DFT results

ωB97M-V//ωB97X-D3(BJ) run on gas-phase dissociation MgEt2⁻ → MgEt⁻ + C2H5 (remark: not checked against measurements) finished: dissociation energy D_0 = 1.58 eV
ωB97M-V//ωB97X-D3(BJ) run on SiH2⁺ formation via neutral loss of NSi2H6 from SiH2(NSi2H6)⁺ in the gas phase (remark: not checked against measurements) finished: dissociation energy D_0 = 6.14 eV
ωB97M-V//ωB97X-D3(BJ) run on the gas-phase dissociation OsOCl4⁺ → OsCl4 + O⁺ (remark: not checked against measurements; far from the other functionals; a ground state's spin is unsure) finished: dissociation energy D_0 = 7.77 eV
ωB97M-V//ωB97X-D3(BJ) run on gas-phase dissociation NEtMe⁺ (rearranged) → CH3CH2NCH2 + H⁺, parent molecule: ethylmethylaminyl radical (remark: not checked against measurements) finished: dissociation energy D_0 = 9.73 eV
ωB97M-V//ωB97X-D3(BJ) run on gas-phase dissociation InCl2(OSiMe3)⁻ → InCl(OSiMe3)⁻ + Cl (remark: not checked against measurements) finished: dissociation energy D_0 = 2.81 eV
ωB97M-V//ωB97X-D3(BJ) run on gas-phase dissociation n-C4F9⁻ → C2F5⁻ + C2F4, parent molecule: nonafluorobutyl radical (remark: not checked against measurements) finished: dissociation energy D_0 = 1.78 eV
ωB97M-V//ωB97X-D3(BJ) run on loss of CO⁺ from gaseous FeI(CO)⁺ to leave neutral FeI (remark: not checked against measurements; a ground state's spin is unsure) finished: dissociation energy D_0 = 7.90 eV
ωB97M-V//ωB97X-D3(BJ) run on the gas-phase dissociation Si2H3⁻ → SiH2⁻ + SiH, parent molecule: disilenyl radical (remark: not checked against measurements) finished: dissociation energy D_0 = 3.44 eV
ωB97M-V//ωB97X-D3(BJ) run on the gas-phase dissociation Hf(CH2tBu)Cl3⁻ → HfCl3 + CH2tBu⁻ (remark: not checked against measurements) finished: dissociation energy D_0 = 4.01 eV
ωB97M-V//ωB97X-D3(BJ) run on gas-phase dissociation MoCl2(NCMe)⁻ → MoCl(NCMe) + Cl⁻, NCMe: acetonitrile (remark: not checked against measurements; a ground state's spin is unsure) finished: dissociation energy D_0 = 2.41 eV
ωB97M-V//ωB97X-D3(BJ) run on reaction MoSF2⁺(g) → MoSF⁺(g) + F(g) (remark: not checked against measurements) finished: dissociation energy D_0 = 4.73 eV
ωB97M-V//ωB97X-D3(BJ) run on gas-phase dissociation CH2NHMe⁺ → CH3NHCH + H⁺, parent molecule: methylaminomethyl radical (remark: not checked against measurements) finished: dissociation energy D_0 = 10.60 eV
ωB97M-V//ωB97X-D3(BJ) run on gas-phase dissociation CH3CCl3⁺ (in loosely held pieces) → CCl3 + CH3⁺, parent molecule: 1,1,1-trichloroethane (remark: not checked against measurements) finished: dissociation energy D_0 = 2.85 eV
ωB97M-V//ωB97X-D3(BJ) run on the gas-phase dissociation Co(NH2)2⁺ → Co(NH2)⁺ + NH2 (remark: not checked against measurements) finished: dissociation energy D_0 = 2.64 eV
ωB97M-V//ωB97X-D3(BJ) run on the gas-phase dissociation MnO2Cl⁻ → MnO2⁻ + Cl (remark: not checked against measurements; unsure, as CCSD(T) disagrees; the double hybrid and the other functionals disagree; a ground state's spin is unsure) finished: dissociation energy D_0 = 4.20 eV
ωB97M-V//ωB97X-D3(BJ) run on the gas-phase dissociation OsOF4⁻ → OsF4 + O⁻ (remark: not checked against measurements; a ground state's spin is unsure) finished: dissociation energy D_0 = 6.58 eV
ωB97M-V//ωB97X-D3(BJ) run on gas-phase dissociation Sn(NHMe)(NEtMe)⁺ → Sn(NHMe)⁺ + NEtMe (remark: not checked against measurements) finished: dissociation energy D_0 = 1.90 eV
ωB97M-V//ωB97X-D3(BJ) run on the gas-phase dissociation SnH2Cl2⁻ → SnH2Cl⁻ + Cl (remark: not checked against measurements) finished: dissociation energy D_0 = 2.74 eV
ωB97M-V//ωB97X-D3(BJ) run on the gas-phase dissociation nBuOH⁺ (rearranged) → CH2CH2OH⁺ (rearranged) + C2H5, parent molecule: 1-butanol (remark: not checked against measurements) finished: dissociation energy D_0 = 0.61 eV
ωB97M-V//ωB97X-D3(BJ) run on the gas-phase dissociation P(SH)2⁻ → P(SH)⁻ + SH (remark: not checked against measurements) finished: dissociation energy D_0 = 3.17 eV
ωB97M-V//ωB97X-D3(BJ) run on Co + H⁺ dissociation channel of gas-phase CoH⁺ (remark: not checked against measurements; the double hybrid and the other functionals disagree) finished: dissociation energy D_0 = 8.21 eV
ωB97M-V//ωB97X-D3(BJ) run on gas-phase dissociation Bi(OtBu)3⁺ → Bi(OtBu)2 + OtBu⁺ (rearranged) (remark: not checked against measurements) finished: dissociation energy D_0 = 0.40 eV
ωB97M-V//ωB97X-D3(BJ) run on gas-phase dissociation 1,3-C4H6⁺ → C2H3⁺ + C2H3, parent molecule: 1,3-butadiene (remark: not checked against measurements) finished: dissociation energy D_0 = 4.62 eV
ωB97M-V//ωB97X-D3(BJ) run on gas-phase unimolecular decomposition of the PtF3 cation to PtF2 + F⁺ (remark: not checked against measurements; a ground state's spin is unsure) finished: dissociation energy D_0 = 7.95 eV
ωB97M-V//ωB97X-D3(BJ) run on gas-phase dissociation Co(CO)2(NO)(CNMe)⁻ → Co(CO)2(CNMe)⁻ + NO, CNMe: methyl isocyanide (remark: not checked against measurements; the double hybrid and the other functionals disagree; spin-contaminated) finished: dissociation energy D_0 = 1.23 eV
ωB97M-V//ωB97X-D3(BJ) run on Cd + O⁺ dissociation channel of gas-phase CdO⁺ (remark: not checked against measurements; unsure, as CCSD(T) disagrees) finished: dissociation energy D_0 = 6.21 eV
ωB97M-V//ωB97X-D3(BJ) run on gas-phase dissociation MoCl3(PMe3)2⁻ → MoCl2(PMe3)2⁻ + Cl (remark: not checked against measurements; a ground state's spin is unsure) finished: dissociation energy D_0 = 4.77 eV
ωB97M-V//ωB97X-D3(BJ) run on gas-phase dissociation ZnMe(NMe2)⁺ → ZnMe⁺ + NMe2 (remark: not checked against measurements; a structure keeps a stray imaginary mode) finished: dissociation energy D_0 = 2.87 eV
ωB97M-V//ωB97X-D3(BJ) run on gas-phase dissociation SiMe2(NMe2)⁺ → SiMe2 + NMe2⁺ (remark: not checked against measurements; a ground state's spin is unsure; the ion is taken intact, though it has a lower isomer) finished: dissociation energy D_0 = 6.28 eV
ωB97M-V//ωB97X-D3(BJ) run on loss of OH⁺ from gaseous H2SO4⁺ to leave neutral SO2(OH), parent molecule: sulfuric acid (remark: not checked against measurements) finished: dissociation energy D_0 = 5.49 eV
ωB97M-V//ωB97X-D3(BJ) run on gas-phase dissociation Al(vinyl)⁺ → Al⁺ + C2H3 (remark: not checked against measurements) finished: dissociation energy D_0 = 1.34 eV
ωB97M-V//ωB97X-D3(BJ) run on OH⁻ loss from SnCl(OH)⁻ to form SnCl in the gas phase (remark: not checked against measurements) finished: dissociation energy D_0 = 3.33 eV